Calculated properties

DFT (r2SCAN) gives Ti2SnO6 (space group P321) a heat of formation of -2.81 eV atom⁻¹.
hybrid DFT (HSE06) gives AgCu2AsS4 (space group I-4) a heat of formation of -0.23 eV atom⁻¹.
DFT (r2SCAN) predicts that Ge<sub>2</sub>La<sub>2</sub>RhRu (space group P-4m2) has a heat of formation of -0.86 eV atom⁻¹.
r2SCAN+rVV10 gives AsLaLi<sub>6</sub>Sb<sub>2</sub> (space group R3m) a heat of formation of -0.94 eV atom⁻¹.
DFT (r2SCAN) predicts that CaLi<sub>3</sub>N<sub>4</sub>SiY (space group C2/m) has a heat of formation of -1.17 eV atom⁻¹.
r2SCAN+rVV10 predicts that Cs2ScZr5N8 (space group P-3m1) has a heat of formation of -1.65 eV atom⁻¹.
r2SCAN+U gives Ag<sub>3</sub>F<sub>6</sub>Ni (space group P2<sub>1</sub>/c) a heat of formation of -1.56 eV atom⁻¹.
r2SCAN+rVV10 gives Ge<sub>2</sub>KLaS<sub>6</sub>Se<sub>2</sub>Sr<sub>2</sub> (space group P-1) (no spin) a heat of formation of -1.55 eV atom⁻¹.
DFT (r2SCAN) gives CsV4O8 (space group Cm) a heat of formation of -2.55 eV atom⁻¹.
DFT (r2SCAN) predicts that LaWB4 (space group Pbam) has a heat of formation of -0.49 eV atom⁻¹.
DFT (r2SCAN) predicts that Co<sub>2</sub>MnNbSb<sub>2</sub> (space group I-42d) has a heat of formation of -0.30 eV atom⁻¹.
r2SCAN+rVV10 predicts that Al<sub>4</sub>Cd<sub>5</sub>S<sub>11</sub> (space group C2) has a heat of formation of -1.02 eV atom⁻¹.
DFT (r2SCAN) predicts that Ta2NiPt3 (space group Pmm2) has a heat of formation of -0.68 eV atom⁻¹.
r2SCAN+rVV10 predicts that LiCdAl3As4 (space group P-43m) has a heat of formation of -0.54 eV atom⁻¹.
DFT (r2SCAN) gives niobium dioxychloride (space group P4/n) a heat of formation of -2.48 eV atom⁻¹.
r2SCAN+rVV10 gives N<sub>4</sub>Si<sub>2</sub>W (space group P6<sub>3</sub>/mmc) a heat of formation of -1.17 eV atom⁻¹.
DFT (r2SCAN) predicts that AlN<sub>2</sub>Ta (space group P6<sub>3</sub>/mmc) has a heat of formation of -1.40 eV atom⁻¹.
DFT (r2SCAN) predicts that B<sub>32</sub>Co<sub>3</sub>Mn<sub>5</sub> (space group P2/m) has a heat of formation of -0.15 eV atom⁻¹.
r2SCAN+rVV10 predicts that Ac<sub>6</sub>N<sub>6</sub>O<sub>3</sub>Si<sub>2</sub> (space group P-1) has a heat of formation of -2.08 eV atom⁻¹.
DFT (r2SCAN) gives Li<sub>2</sub>Mg<sub>2</sub>O<sub>3</sub> (space group R-3m) a heat of formation of -2.54 eV atom⁻¹.
r2SCAN+rVV10 gives BiInSe<sub>2</sub> (space group P2<sub>1</sub>/m) a heat of formation of -0.41 eV atom⁻¹.
r2SCAN+U predicts that orthorhombic LiCoV$_{4}$O$_{8}$ (space group Imm2, #44) has a heat of formation of -2.35 eV atom⁻¹.
DFT (PBEsol) gives AlCSc<sub>2</sub> (space group P6<sub>3</sub>/mmc) a heat of formation of -0.46 eV atom⁻¹.
r2SCAN+rVV10 gives CaY2HfSe6 (space group C2/m) a heat of formation of -1.99 eV atom⁻¹.
DFT (r2SCAN) predicts that Sr2VO4I (space group Pbcm) has a heat of formation of -2.95 eV atom⁻¹.
hybrid DFT (HSE06) predicts that Ni<sub>6</sub>O<sub>9</sub>V<sub>2</sub> (space group P-1) has a heat of formation of -1.82 eV atom⁻¹.
r2SCAN+rVV10 predicts that CsFSn<sub>15</sub>Te<sub>15</sub> (space group P1) has a heat of formation of -0.38 eV atom⁻¹.
DFT (r2SCAN) predicts that MnP-type iron(III) phosphide (space group Pnma) has a heat of formation of -0.45 eV atom⁻¹. Experiment gives it a formation enthalpy of -30 kcal/mol (298 K).
r2SCANh predicts that O<sub>6</sub>ScTaYb<sub>2</sub> (space group P2<sub>1</sub>/c) has a heat of formation of -3.50 eV atom⁻¹.
DFT (r2SCAN) predicts that HfNSb (space group Cmcm) has a heat of formation of -1.10 eV atom⁻¹.
DFT (r2SCAN) gives NiZn<sub>2</sub> (space group Pnma) a heat of formation of -0.19 eV atom⁻¹.
r2SCAN+D4 gives simple cubic elemental antimony a heat of formation of 0.05 eV atom⁻¹. As measured, Sb (amorphous, IV, explosive) has a formation enthalpy of 2.54 kcal/mol (298 K, relative to crystalline Sb III).